Computed values

Formula; Space group; System; Theory; Remark; Result
HfZrO4; Pc; C on O's site next to C on O's site, polar orthorhombic phase, Hf and Zr in alternate (001) planes, charge -2, on the O site with 2 Hf at 2.12 to 2.24 Å and 2 Zr at 2.15 to 2.26 Å and the O site with 2 Zr at 2.03 to 2.16 Å and 1 Hf at 2.13 Å, atom: Hf with 5 O at 2.04 to 2.20 Å and 2 C at 2.15 to 2.24 Å, 2.1 Å from the defect; PBEsol ΔSCF on r2SCAN geometries; "such values missed their lab check, which had only other elements; the frozen core may make Hf's shifts 10 to 20% too large"; change in hafnium 4f binding energy from its perfect-crystal value -1.40 eV
monoclinic HfO2(001) on amorphous SiO2; -; "Hf atom (bonded to 6 O at 2.10 to 2.52 Å and 1 Hf at 3.81 Å; 1.9 Å from the defect's centre; 1.4 Å into the monoclinic HfO2 from the interface) at an O vacancy (charge -1; spin moment 1 μB; 1.5 Å into the monoclinic HfO2 from the interface) in a stack"; HSE06 ΔSCF; "atoms' shifts narrowly missed their lab check; one small model of the interface; the mean of any spin-split line; the frozen core made Hf's shifts 21% too large in test molecules"; ΔEB(Hf 4f) relative to the same atom in the defect-free system -2.25 eV
amorphous HfO2 on amorphous InGaZn4O7; -; "Hf atom (bonded to 5 O at 1.94 to 2.19 Å; 0.6 Å into the amorphous HfO2 from the interface) in a stack"; HSE06 ΔSCF; "atoms' shifts narrowly missed their lab check; one small model of the interface; the frozen core made Hf's shifts 21% too large in test molecules"; core-level shift (CLS) of Hf 4f from its mean binding energy at interior sites of the amorphous HfO2 -0.28 eV
sandwich of non-crystalline HfO2 between TiN(001) slabs (oxygen content raised by 5.2 atoms per nm²); -; "Hf atom (bonded to 6 O at 2.06 to 2.33 Å and 1 N at 2.44 Å; 3.4 Å from the defect's centre; 3.4 Å into the amorphous HfO2 from the electrode's outer plane) at C on O's site (in the electrode's outer plane) in a stack"; LAK ΔSCF on r2SCAN geometries; "atoms' shifts narrowly missed their lab check; one small model of the interface; the stack has a lower, rebuilt form; includes a wider rearrangement of the stack; atoms move off their sites; the frozen core made Hf's shifts 21% too large in test molecules"; ΔEB(Hf 4f) relative to the same atom in the defect-free system -0.10 eV
monoclinic HfO2; P21/c; C on O's site next to S on O's site, charge -2, on the O site with 4 Hf at 2.14 to 2.25 Å and the O site with 3 Hf at 2.04 to 2.14 Å, atom: Hf with 1 C at 2.09 Å, 5 O at 2.12 to 2.27 Å and 1 S at 2.39 Å, 2.1 Å from the defect; HSE06 ΔSCF on r2SCAN geometries; "such values missed their lab check, which had only other elements; the frozen core may make Hf's shifts 10 to 20% too large"; change in hafnium 4f binding energy from its perfect-crystal value -1.72 eV
a-HfO2-coated WSe2 monolayer; -; "Hf atom (bonded to 8 O at 1.93 to 2.74 Å; 1.9 Å from the defect's centre; 2.9 Å into the amorphous HfO2 from the interface) at an O dangling bond (backed by two Hf) (charge -1; 1.5 Å into the amorphous HfO2 from the interface) in a stack"; PBEsol ΔSCF on HSE06+D3(BJ) geometries; "atoms' shifts narrowly missed their lab check; one small model of the interface; the frozen core made Hf's shifts 21% too large in test molecules"; "Hf 4f binding energy shift relative to the average inside the defect-free amorphous HfO2 0.08 eV; Hf 4f core-level shift in the initial-state approximation, relative to the average for atoms inside the amorphous HfO2 in the absence of the defect 0.13 eV; final-state contribution to the Hf 4f core-level shift relative to the mean line inside defect-free amorphous HfO2 -0.05 eV"
a-HfO2-coated WS2 monolayer; -; "Hf atom (bonded to 6 O at 1.93 to 2.26 Å; 6.6 Å into the amorphous HfO2 from the interface) in a stack"; PBEsol ΔSCF on HSE06+D3(BJ) geometries; "atoms' shifts narrowly missed their lab check; one small model of the interface; the frozen core made Hf's shifts 21% too large in test molecules"; "core-level shift (CLS) of Hf 4f from its mean binding energy at interior sites of the amorphous HfO2 0.09 eV; ΔEB(Hf 4f, initial state) relative to the amorphous HfO2 interior mean 0.04 eV; total minus initial-state Hf 4f core-level shift (both relative to the mean line inside the amorphous HfO2) 0.05 eV"
amorphous HfO2 on amorphous Al2O3; -; "Hf atom (bonded to 6 O at 1.98 to 2.22 Å; 2.3 Å from the defect's centre; 3.7 Å into the amorphous HfO2 from the interface) at an O vacancy (charge +2; 4.1 Å into the amorphous HfO2 from the interface) in a stack"; PBEsol ΔSCF on HSE06 geometries; "atoms' shifts narrowly missed their lab check; one small model of the interface; the frozen core made Hf's shifts 21% too large in test molecules"; "ΔEB(Hf 4f) relative to the same atom in the defect-free system 0.51 eV; initial-state term of ΔEB(Hf 4f) relative to the same atom in the defect-free model 0.51 eV; final-state relaxation contribution to the Hf 4f BE shift vs. the same atom with no defect 0.00 eV"
aluminum-doped HfO2/SiO2 on (001) silicon; -; "Hf atom (bonded to 5 O at 1.93 to 2.21 Å; 0.5 Å into the amorphous SiO2 from the SiO2/HfO2 interface nearest the channel's upper face) in a stack"; PBEsol ΔSCF on HSE06 geometries; "atoms' shifts narrowly missed their lab check; one small model of the interface; a final state kept from drawing electrons into an empty level; the frozen core made Hf's shifts 21% too large in test molecules; includes this model's interface dipole"; "core-level shift (CLS) of Hf 4f from its mean binding energy at interior sites of the amorphous HfO2 -0.45 eV; ΔEB(Hf 4f, initial state) relative to the amorphous HfO2 interior mean -0.79 eV; total minus initial-state Hf 4f core-level shift (both relative to the mean line inside the amorphous HfO2) 0.34 eV"
amorphous HfO2 film on amorphous In2O3; -; "Hf atom (bonded to 5 O at 1.95 to 2.18 Å; 3.2 Å into the amorphous HfO2 from the interface) in a stack"; r2SCAN ΔSCF on HSE06 geometries; "atoms' shifts narrowly missed their lab check; one small model of the interface; the frozen core made Hf's shifts 21% too large in test molecules"; core-level shift (CLS) of Hf 4f from its mean binding energy at interior sites of the amorphous HfO2 0.24 eV
amorphous HfO2 on monolayer MoS2; -; "Hf atom (bonded to 5 O at 1.96 to 2.11 Å; 3.3 Å from the defect's centre; 2.1 Å into the amorphous HfO2 from the interface) at an O dangling bond (backed by one Hf) (charge +1; 2.4 Å into the amorphous HfO2 from the interface) in a stack"; HSE06 ΔSCF on HSE06+D3(BJ) geometries; "atoms' shifts narrowly missed their lab check; one small model of the interface; atoms move off their sites; the frozen core made Hf's shifts 21% too large in test molecules"; Hf 4f binding energy shift relative to the average inside the defect-free amorphous HfO2 -0.16 eV
amorphous HfO2 film on amorphous InGa3Zn2O8; -; "Hf atom (bonded to 8 O at 2.04 to 2.57 Å; 3.4 Å into the amorphous HfO2 from the interface) in a stack"; HSE06 ΔSCF; "atoms' shifts narrowly missed their lab check; one small model of the interface; the frozen core made Hf's shifts 21% too large in test molecules"; core-level shift (CLS) of Hf 4f from its mean binding energy at interior sites of the amorphous HfO2 0.15 eV
(001)Si/HfO2 structure; -; "Hf atom (bonded to 6 O at 2.01 to 2.11 Å; 6.9 Å into the amorphous HfO2 from the interface) in a stack"; HSE06 ΔSCF; "atoms' shifts narrowly missed their lab check; one small model of the interface; the frozen core made Hf's shifts 21% too large in test molecules"; core-level shift (CLS) of Hf 4f from its mean binding energy at interior sites of the amorphous HfO2 -0.46 eV
amorphous HfO2 film on amorphous InGaZnO4; -; "Hf atom (bonded to 6 O at 2.02 to 2.27 Å and 1 F at 2.19 Å; bonded to the added F; 2.2 Å into the amorphous HfO2 from the interface) at an O vacancy with added 2 F (charge +2; 0.9 Å into the amorphous HfO2 from the interface) in a stack"; r2SCAN ΔSCF on HSE06 geometries; "atoms' shifts narrowly missed their lab check; one small model of the interface; includes a wider rearrangement of the stack; atoms move off their sites; the frozen core made Hf's shifts 21% too large in test molecules"; Hf 4f binding energy shift relative to the average inside the defect-free amorphous HfO2 0.26 eV
InGaZnO4; #10; complex formed by a hafnium substitutional on indium and an interstitial fluorine atom, Ga and Zn ordered in rows, charge 0, on the In site with 6 O at 2.17 to 2.23 Å, atom: Hf with 7 O at 2.12 to 2.31 Å and 1 F at 2.20 Å, part of the defect; HSE06 ΔSCF on r2SCAN geometries; "such values missed their lab check, which had only other elements; the frozen core may make Hf's shifts 10 to 20% too large"; Hf 4f BE shift referenced to the hafnium-on-gallium defect with charge +1 0.08 eV
amorphous HfO2 layer contacted on both sides by Ru(0001); -; "Hf atom (bonded to 5 O at 2.09 to 2.15 Å and 2 Ru at 2.86 to 3.27 Å; 2.0 Å from the defect's centre; 2.6 Å into the amorphous HfO2 from the electrode's outer plane) at an O vacancy (2.2 Å into the amorphous HfO2 from the electrode's outer plane) in a stack"; LAK ΔSCF on r2SCAN geometries; "atoms' shifts narrowly missed their lab check; one small model of the interface; the stack has a lower, rebuilt form; includes a wider rearrangement of the stack; a final state screened by an electron from the metal, up to 1 eV under the poorly screened one; the shift's zero is unsure by a few tenths of an eV; the frozen core made Hf's shifts 21% too large in test molecules"; Hf 4f BE shift (reference: mean peak position in defect-free amorphous HfO2, 3–5.5 Å from the metal) -0.45 eV
o-Hf0.5Zr0.5O2(100)/a-SiO2 heterostructure; -; "Hf atom (bonded to 7 O at 1.93 to 2.26 Å; 2.7 Å from the defect's centre; 1.3 Å into the orthorhombic Hf0.5Zr0.5O2 from the interface) at interstitial H (charge +1; 4.0 Å into the orthorhombic Hf0.5Zr0.5O2 from the interface) in a stack"; r2SCAN ΔSCF on HSE06 geometries; "atoms' shifts narrowly missed their lab check; one small model of the interface; the alloy is an ordered stand-in; the frozen core made Hf's shifts 21% too large in test molecules"; core-level Hf 4f binding-energy shift (relative to the mean line inside the orthorhombic Hf0.5Zr0.5O2 without the defect) 0.21 eV